Simulation summary

| Compound | Symmetry | Theory | Result | experimental value |
|---|---|---|---|---|
| LaCl9 | P3 | r2SCAN+rVV10 | mean atomic volume 30 Å³ per atom | - |
| ScCuP2 | P4/nmm | r2SCAN+rVV10, for the best-conducting or the mean polarisation | energy ħω_pl of the lowest plasma resonance (highest-conductivity or mean polarisation) 18.78 eV | - |
| InSe | C2/m | DFT-r2SCAN | ρ 5.64 g/cc; decomposition energy ΔEd (compound minus competing phases) 31 meV/atom; atomization energy per atom 3.11 eV/atom | InSe (rhombohedral, R3m): density 5.59 g/cm³ |
| cubic Laves phase LaAl2 | Fd-3m | isotropic Eliashberg theory in r2SCAN | Tc (isotropic Migdal–Eliashberg) 3.1 K | superconducting temperature 3.23 K |